Simulation summary

1. amorphous SiO2 with 4.1 F per nm², etch step (*O)SiF3 + Cl(g) → *O• + SiClF3(g) (Cl• breaking the last Si-O back bond, from the Si side; once the site has reacted with 2 HF), at a site where one Si atom starts bonded to F at 1.56, F at 1.57, F at 1.57, O at 1.60 Å, 1.45 nm² cell: r2SCAN+rVV10 (remark: not checked against measurements; one patch of a glass that a learned potential made; one site of one small amorphous model; the surface is metastable, as it has a lower form) energy of the desorbed gaseous product relative to its adsorbed state 0.55 eV
2. otherwise clean AlN(10-10), reaction NH2* + H* → NH* + H2(g) (elimination from an adsorbed fragment; the group's H leaves with the other site's H) at two bonded surface atoms (Al-NH2 and N-H), 1.23 nm² cell: RPBE//r2SCAN+rVV10 (remark: not checked against measurements; other bonds change too; the path's product lies well above the lowest; the surface rearranged as it relaxed) energy needed to release the adsorbed product into the gas phase -0.02 eV
3. GaN(10-10) with each surface Ga terminated by one F and each surface N by one H, etch step *Ga + *NH2 + HF(g) → *Ga-F + NH3(g) (HF turning NH2 into NH3; once the site has reacted with 1 HF), cell area 0.99 nm²: rev-vdW-DF2//r2SCAN+rVV10 (remark: not checked against measurements; a better way to the gas may need less; includes a rearrangement after desorption) energy required to desorb the volatile reaction product 0.52 eV
4. Ge(111), with one H on each top Ge atom, etch step (*Ge)GeCl3 + Cl(g) → *Ge• + GeCl4(g) (Cl• breaking the last Ge-Ge back bond; once the site has reacted with 2 HCl), 1.25 nm² cell: HSE06-D3(BJ)//r2SCAN+rVV10 (remark: not checked against measurements; its electronic state is in doubt) energy of the desorbed gaseous product relative to its adsorbed state 0.53 eV
5. (0001) surface of β-Si3N4 terminated by OH (6.0 nm⁻²) and NH (6.0 nm⁻²), etch step (*N)Si(OH)3 + H2O(g) → *NH + Si(OH)4(g) (H2O breaking the last Si-N back bond, with a neighbouring group of the surface as the proton's relay; once the site has reacted with 2 H2O), cell area 1.50 nm²: r2SCAN+rVV10 (remark: not checked against measurements; a better way to the gas may need less; the reference surface relaxed to a lower form; the surface is metastable, as it has a lower form) energy required to desorb the volatile reaction product 1.05 eV
6. dimerized Si0.5Ge0.5(100)-(2×1) with all dimer atoms singly capped by hydrogen, etch step (*Ge)2(*SiH)Ge• + Br2(g) → (*Ge)2(*SiH)GeBr + Br(g) (the dangling bond taking Br from Br2), cell area 1.22 nm²: HSE06-D3(BJ)//r2SCAN+rVV10 (remark: not checked against measurements; its electronic state is in doubt; one random arrangement of the alloy; other bonds change too; the by-product is still bonded) energy required to desorb the volatile reaction product 0.91 eV
7. InF3 (01-12) surface, ligand transfer F* + Si(CH3)3(NMe2) → NMe2* + SiF(CH3)3, which hands NMe2 to a top In atom (originally bonded to 6 F), 1.17 nm² supercell: HSE06-D3(BJ)//r2SCAN+rVV10 (remark: not checked against measurements; includes a rearrangement after desorption) energy of the desorbed gaseous product relative to its adsorbed state -0.09 eV
8. otherwise clean GaAs(001) with the c(4×4)α reconstruction, reaction AsH3(g) + Cl* → AsH2* + HCl(g) (exchange with a surface group; the molecule's H atom bonds to the surface group's Cl atom, and the rest of the molecule stays on the surface) at a surface Ga atom, H on a neighbouring As, middle dimer of its block, 1.28 nm² cell: HSE06-D3(BJ)//r2SCAN+rVV10 (remark: not checked against measurements; includes a rearrangement after desorption) energy needed to release the adsorbed product into the gas phase -0.15 eV
9. (001)-oriented silicon with a chemisorbed chlorine adlayer (2×1 reconstruction), reaction P(SiH3)3(g) + Cl* → P(SiH3)2* + SiH3Cl(g) (exchange with a surface group; the two bonds swap partners) at a surface Si atom, cell area 2.36 nm²: RPBE//r2SCAN+rVV10 (remark: not checked against measurements; includes a rearrangement after desorption) energy change on desorption of the product molecule (adsorbed → gas) -1.54 eV
10. W(110) with 0.9 F per nm² on its terrace, etch step *WOF + *F → WOF2(g) (the W is an adatom, and takes F from the terrace), 1.13 nm² cell: RPBE//r2SCAN+rVV10 (remark: not checked against measurements; a structure isn't fully relaxed; its electronic state is in doubt; the open-shell product is less sure) energy of the desorbed gaseous product relative to its adsorbed state 3.56 eV
11. Ru(10-10) with 1.1 F per nm² on its terrace, etch step *RuF3 + *F → RuF4(g) (the Ru is an adatom, and takes F from the terrace), 0.92 nm² cell: RPBE//r2SCAN+rVV10 (remark: not checked against measurements; its electronic state is in doubt; r2SCAN+rVV10's magnetism here may be an artefact; the open-shell product is less sure) energy of the desorbed gaseous product relative to its adsorbed state 3.74 eV, E_des of the product from its lowest-energy adsorbed state found 3.87 eV